Calculated properties

When hexagonal AlHfC (P6$_3$mc) is calculated with r2SCAN, the cell volume per atom is 13.7 Å³ per atom.
We ran the learned potential PET-OMATPES, at its own relaxed structure and not DFT's on trigonal Co$_2$Si$_3$ (P$\bar{3}$m1) and found that its V$_0$ (MLIP-relaxed structure) is 11.66 Å³ per atom, its formation energy ΔE$_f$ with structures relaxed and evaluated by a machine-learned interatomic potential is -0.380 eV/atom and its formation energy with respect to competing phases, with relaxations and energies from the same ML interatomic potential is 62 meV per atom.